First-principles data

Q: What does r2SCAN meta-GGA give for an O atom (bonded to 1 In and 2 Ga; 3.43 Å from the defect) at interstitial H (charge +1; as a hydroxyl; nearest metals Ga at 2.3 Å, Ga at 2.6 Å, Ga at 2.6 Å, Ga at 2.7 Å and Ga at 2.9 Å) in amorphous In-Ga oxide (In:Ga = 1:5) (remark: such values missed their lab check; a learned potential made the glass)?
A: The quadrupole coupling C_Q of ¹⁷O is 5.51 MHz and the field-gradient asymmetry η is 0.75.

Q: What does ωB97M-V//r2SCAN+rVV10 give for the reaction O-[C5H13O2Si]* + Hf(NEtMe)4 → O-Hf(NEtMe)3* + [C5H13O2Si]NEtMe (Hf(NEtMe)4 = tetrakis(ethylmethylamido)hafnium) at a full inhibitor layer of trimethoxy(propyl)silane (bound by Si(nPr)(OMe)3 + H* → SiC5H13O2* + CH4O; 2.8 per nm²), less one molecule per cell, on amorphous SiO₂ with 4.1×10¹⁴ OH/cm² (simulation cell cross-section 1.45 nm²) (remark: not checked against measurements; one patch of a glass that a learned potential made; the slab has a lower form)?
A: The transition-state energy (relative to the separated reactants) is 0.74 eV, the reaction energy (from the separated reactants to the adsorbed products) is 0.17 eV and the reaction energy (from the separated reactants to the separated products) is -0.53 eV.